Mn$_{2}$NiCuSb$_{2}$ (manganese nickel copper antimonide) in R3m, rhombohedral; DFT-r2SCAN; Fermi-level DOS including spin-orbit effects: 0.18 per eV per atom
C$_{22}$H$_{24}$S$_{2}$ in P$\bar{1}$, triclinic; DFT-HSE06; theoretical bandgap energy: 3.36 eV
Na2BeGeO4 in P21/c; DFT-r2SCAN; Ge 4s PDOS per atom integrated over occupied states: 0.6; DOS-weighted average of E − E$_{VBM}$ over occupied Ge 4s states: -6.54 eV; Ge 4p PDOS per atom integrated over occupied states: 1.0; DOS-weighted average of E − E$_{VBM}$ over occupied Ge 4p states: -3.42 eV; O 2p PDOS per atom integrated over occupied states: 5.1; DOS-weighted average of E − E$_{VBM}$ over occupied O 2p states: -1.76 eV
Na$_{2}$UTiN$_{4}$ (sodium uranium titanium nitride) in P2/m, monoclinic; DFT-r2SCAN; mean Na Bader volume: 8.4 Å3; mean U Bader volume: 15.0 Å3; mean Ti Bader volume: 8.1 Å3; mean N Bader volume: 15.8 Å3
Sc$_{2}$NiIn$_{8}$ intermetallic in P4/mmm, tetragonal; DFT-r2SCAN; shear modulus: 27.2 GPa; modulus of elasticity: 72.5 GPa; Poisson's ratio: 0.33; volumetric mass density: 7.43 g/cm³; bulk modulus B: 71.6 GPa; universal elastic anisotropy index: 0.35
BaYAlSe4 in P21/m; r2SCAN+rVV10; volumetric mass density: 4.88 g/cm³
Sr$_{2}$LaPt$_{9}$ intermetallic in R$\bar{3}$m, rhombohedral; DFT-r2SCAN; mean atoms-in-molecules (AIM) charge on Sr: 1.38 e; mean atoms-in-molecules (AIM) charge on La: 1.77 e; mean atoms-in-molecules (AIM) charge on Pt: -0.50 e
Mg$_{10}$FeO$_{11}$ (magnesium iron oxide) in P$\bar{1}$, triclinic; r2SCAN+U shifted to the HSE06 gap; direct optical absorption onset E$_{onset}$ at 1 μm⁻¹: 6.01 eV; theoretical absorption onset relative to the band gap: 2.27 eV; direct optical absorption onset E$_{onset}$ at 10 μm⁻¹: 6.37 eV; absorption coefficient at 589 nm from direct transitions: 0.00 per μm; limiting efficiency of a 0.5-micrometre-thick solar cell based on the direct absorption spectrum: 0.0 %
TaNiGa in F-43m; DFT-r2SCAN; splitting of the top two valence bands: 0.00 eV
La$_{6}$Au$_{5}$In intermetallic in Immm, orthorhombic; DFT-r2SCAN; ratio of absorption cross-section to particle volume for a small sphere suspended in water at wavelengths of 400 to 700 nm: 29 μm²/μm³; ratio of absorption cross-section to particle volume for a small sphere suspended in water at wavelengths of 700 to 1350 nm: 6.0 μm²/μm³
CoZnSb$_{6}$ (cobalt zinc antimonide) in C2/m, monoclinic; r2SCAN+rVV10; Sb 5p PDOS per atom integrated over occupied states: 3.4; occupied Sb 5p band centre relative to E$_{F}$: -3.24 eV
La$_{2}$Pt$_{4}$BiSb$_{3}$ (lanthanum platinum bismuth antimonide) in P$\bar{4}$m2, tetragonal; DFT-r2SCAN; ΔH$_{f}$: -0.91 eV per atom
Ca2YZn3 in P4/mmm; DFT-r2SCAN; interband part of Im ε(ω) at a photon energy of 0.5 eV: 68; interband part of Im ε(ω) at a photon energy of 0.75 eV: 26; interband part of Im ε(ω) at a photon energy of 1 eV: 15; interband part of Im ε(ω) at a photon energy of 1.25 eV: 13; interband part of Im ε(ω) at a photon energy of 1.5 eV: 11; interband part of Im ε(ω) at a photon energy of 2 eV: 11
Ca2NiIr3Si4 in P-4m2; DFT-r2SCAN; Fermi-level DOS including spin-orbit effects: 0.56 per eV per atom; atomisation energy per atom including spin-orbit effects: 5.50 eV per atom
Y$_{3}$Au$_{2}$Al$_{9}$ intermetallic in Immm, orthorhombic; DFT-r2SCAN; ε$_{1}$ at 633 nm: 6.6; imaginary part of the dielectric constant at a wavelength of 633 nm: 29
antiperovskite BrNa$_{3}$O; DFT-r2SCAN; mean atoms-in-molecules (AIM) charge on Na: 0.85 e; mean atoms-in-molecules (AIM) charge on O: -1.62 e; mean atoms-in-molecules (AIM) charge on Br: -0.92 e
Ti$_{4}$Co$_{7}$Ge$_{6}$ (titanium cobalt germanide) in Im$\bar{3}$m, cubic; DFT-r2SCAN; μ_0M_s: 0.050 T; spin polarization at the Fermi level: 88 %
Ca$_{3}$MgAu$_{4}$ intermetallic in P4/mmm, tetragonal; DFT-r2SCAN; ΔH$_{f}$: -0.76 eV per atom
Au$_{5}$InTe (gold indium telluride) in P4/mmm, tetragonal; DFT-r2SCAN; Fermi-level DOS including spin-orbit effects: 0.34 per eV per atom
HfZr$_{2}$Mn$_{8}$Al intermetallic in P3m1, trigonal; DFT-r2SCAN; ΔH$_{f}$: -0.16 eV per atom
B6DyNi12 in R-3m; DFT-r2SCAN; ratio of absorption cross-section to particle volume for a small sphere suspended in water at wavelengths of 400 to 700 nm: 21 μm²/μm³; ratio of absorption cross-section to particle volume for a small sphere suspended in water at wavelengths of 700 to 1350 nm: 5.2 μm²/μm³
NbPt2Cu in Pmmn; DFT-r2SCAN; reflectance at a wavelength of 450 nm: 53 %; reflectance at a wavelength of 550 nm: 56 %; reflectance at a wavelength of 633 nm: 55 %; reflectance at a wavelength of 650 nm: 55 %
YAu$_{7}$Al$_{5}$ intermetallic in Imm2, orthorhombic; DFT-r2SCAN; Fermi-level DOS including spin-orbit effects: 0.25 per eV per atom
CsK$_{2}$Ga$_{9}$ intermetallic in I$\bar{4}$m2, tetragonal; DFT-r2SCAN; V$_{zz}$(Cs): -7.00 ×10²¹ V/m²; quadrupole asymmetry parameter for cesium: 0.00; Cs quadrupolar coupling magnitude: 0.581 MHz; highest Cs NQR frequency: 0.124 MHz; V$_{zz}$(K): -1.63 ×10²¹ V/m²; quadrupole asymmetry parameter for potassium: 0.28
Ba2MgAg in Amm2; DFT-r2SCAN; total magnetic moment per atom: 0.03 Bohr magnetons per atom
Mn(N2H5)2(SO4)2 in P-1; r2SCAN+U+rVV10; C11: 99.2 GPa; C12: 37.2 GPa; C13: 26.0 GPa; C22: 58.5 GPa; C23: 23.3 GPa; C33: 74.6 GPa
Zr$_{3}$Ni$_{2}$IrAl$_{3}$ intermetallic in P$\bar{6}$2m, hexagonal; DFT-r2SCAN; theoretical energy gap including spin-orbit interaction: 0.00 eV
Y$_{2}$Ir$_{3}$PtGe$_{4}$ (yttrium iridium platinum germanide) in P$\bar{4}$m2, tetragonal; DFT-r2SCAN; Y 4d PDOS per atom integrated over occupied states: 2.0; occupied Y 4d band centre relative to E$_{F}$: -2.83 eV; Ir 5d PDOS per atom integrated over occupied states: 8.1; occupied Ir 5d band centre relative to E$_{F}$: -3.22 eV; Pt 5d PDOS per atom integrated over occupied states: 8.9; occupied Pt 5d band centre relative to E$_{F}$: -4.27 eV
BaU$_{2}$N$_{4}$ (barium uranium nitride) in Fd$\bar{3}$m, cubic; DFT-r2SCAN; mean Ba Bader volume: 27.9 Å3; mean U Bader volume: 17.5 Å3; mean N Bader volume: 16.2 Å3
MgNi$_{2}$O$_{5}$ in Cmcm, orthorhombic; r2SCAN+U; bulk modulus K: 74 GPa
Mg$_{3}$Al intermetallic in Imm2, orthorhombic; DFT-r2SCAN; volume per atom: 20.7 Å^3/atom
Mg4Rh2AlSi in P-6m2; DFT-r2SCAN; interband part of Im ε(ω) at a photon energy of 0.5 eV: 13; interband part of Im ε(ω) at a photon energy of 0.75 eV: 19; interband part of Im ε(ω) at a photon energy of 1 eV: 15; interband part of Im ε(ω) at a photon energy of 1.25 eV: 16; interband part of Im ε(ω) at a photon energy of 1.5 eV: 14; interband part of Im ε(ω) at a photon energy of 2 eV: 15